At the PBEsol ΔSCF on r2SCAN+rVV10 geometries level, a surface Hf atom (bonded to 6 O, and to N of the adsorbate; 0.9 Å below the adsorbate-free surface's top heavy atom) beside the adsorbed product of the step SiH2(NEt2)2 → SiH2(NEt2)* + NEt2* on bare monoclinic HfO2(-111) (coverage 0.76 per nm²) (remark: its lab check passed, but had no case like this; the product may have lower forms; less sure for a transition metal in a compound) shows a ΔE_B(Hf 4f7/2) relative to the substrate line of 0.29 eV.